First-principles data

bare NiAl(110), Cr atom (in C5CrO5; bonded to 5 C and O) of reacted Cr(CO)6 (split into C5CrO5 (on Al and Ni) and CO (on Ni)), coverage 1.08 per nm² / r2SCAN+rVV10 (remark: other products may be lower) / shortest Cr–C bond length 1.82 Å / largest bonded Cr–C distance 2.12 Å / Cr–O bond length 2.22 Å / vertical position with respect to the top non-H surface atom prior to adsorption 2.3 Å